Formula & Symmetry & System & Method & Remark & Energy of formation [eV] \\
\hline
NbPtGe & P-6m2 & neutral germanium antisite on the niobium site (Ge_{Nb}), 36-atom supercell, elemental reference states & PBEsol & - & 1.4 \\
MgNi6Ga8 & R-3 & neutral nickel antisite on the gallium site (Ni_{Ga}) (11-fold site), 30-atom supercell, elemental reference states & HSE06 & doubtful: it includes the strain energy of another functional's geometry & 1.5 \\
Mn2O3 & Ia-3 & neutral manganese monovacancy (V_{Mn}) (site 1 of 2), O-rich limit, 40-atom supercell & PBEsol & - & -2.3 \\
Y2Pt4Ge3Si & P-4m2 & neutral hydrogen in an interstitial position (H_{i}), 30-atom supercell, elemental reference states & PBEsol & - & 0.2 \\
Mo3Rh5 & Amm2 & neutral Rh vacancy (site 3 of 3), 32-atom cell, Rh-rich & SevenNet-l3i5 (machine-learned potential) & - & 2.2 \\
K3NiO2 & P4_2/mnm & neutral oxygen self-interstitial (O_{i}), 24-atom supercell, elemental reference states & r2SCAN+rVV10 & doubtful: it includes the strain energy of another functional's geometry & -2.2 \\
MgLa3O & Pm-3m & neutral O vacancy, 40-atom cell, from the pure elements & MACE-MPA-0 (machine-learned potential) & - & 6.7 \\
Sr3Pd4Sb4 & Immm & neutral strontium self-interstitial (Sr_{i}), 33-atom supercell, elemental reference states & r2SCAN+SOC & doubtful: it includes the strain energy of another functional's geometry & 1.2 \\
SrZnSbF & P4/nmm & neutral O interstitial, 32-atom cell, from the pure elements & MACE-MPA-0 (machine-learned potential) & - & -1.9 \\
Sc4Ag2InAl & R-3m & neutral scandium monovacancy (V_{Sc}) (next to 4 Ag, 1 Al, 3 In and 6 Sc), 32-atom supercell, elemental reference states & r2SCAN+SOC & doubtful: it includes the strain energy of another functional's geometry & 1.9 \\
MgZn6O7 & Imm2 & neutral oxygen monovacancy (V_{O}) (site 3 of 4), 28-atom supercell, elemental reference states & LDA & doubtful: it includes the strain energy of another functional's geometry & 4.3 \\
BaH4O3 & Pmc2_1 & neutral oxygen monovacancy (V_{O}) (4-fold site), 32-atom supercell, elemental reference states & HSE06 & - & 3.7 \\
La6In2O & Fm-3m & neutral lanthanum antisite on the indium site (La_{In}), 36-atom supercell, elemental reference states & LDA & doubtful: it includes the strain energy of another functional's geometry & 1.9 \\
LaPdCd & P31m & neutral cadmium antisite on the lanthanum site (Cd_{La}), 27-atom supercell, elemental reference states & HSE06 & doubtful: it includes the strain energy of another functional's geometry & 1.5 \\
Hf2CoCu3Al2 & P3m1 & neutral copper monovacancy (V_{Cu}) (next to 3 Al, 1 Co, 3 Cu and 4 Hf), 32-atom supercell, elemental reference states & PBEsol & - & 1.5 \\
Zr6PtGe2 & P31m & neutral zirconium monovacancy (V_{Zr}) (11-fold site), 27-atom supercell, elemental reference states & HSE06 & doubtful: it includes the strain energy of another functional's geometry & 3.6 \\
LiFePb2O6 & R3 & neutral oxygen monovacancy (V_{O}) (next to 1 Fe), 40-atom supercell, elemental reference states & HSE06 & doubtful: it includes the strain energy of another functional's geometry & 0.6 \\
PrBi2O4Br & P4/mmm & neutral bromine antisite on the bismuth site (Br_{Bi}), 32-atom supercell, elemental reference states & SevenNet-l3i5 (machine-learned potential) & - & 7.1 \\
In2NP & Cm & neutral indium monovacancy (V_{In}) (site 3 of 6), 36-atom supercell, elemental reference states & WC & doubtful: it includes the strain energy of another functional's geometry & 4.3 \\
MgPbSn4Se6 & P2/m & neutral selenium monovacancy (V_{Se}) (site 4 of 4), 24-atom supercell, elemental reference states & PBEsol & - & 2.2 \\
SrCu3O4 & Pm-3n & neutral oxygen monovacancy (V_{O}), 32-atom supercell, elemental reference states & HSE06 & doubtful: it includes the strain energy of another functional's geometry & 0.8 \\
BeZn6S4Te3 & Cm & neutral tellurium monovacancy (V_{Te}) (next to 2 Be and 2 Zn), 28-atom supercell, elemental reference states & SCAN+rVV10 & doubtful: it includes the strain energy of another functional's geometry & 3.4 \\
Ba3Ga2 & P4/mbm & neutral Ba vacancy (4-fold site), 30-atom cell, Ba-rich & PBEsol & - & 1.2 \\
Sc3Cu4Sn2 & P31m & neutral scandium monovacancy (V_{Sc}), 27-atom supercell, elemental reference states & PBEsol & - & 2.6 \\